Formula; Symmetry; Functional; Conduction-electron plasma energy [eV]
Sr2PtZn3; Fmmm, orthorhombic; r²SCAN, from the optical spectrum; 4.72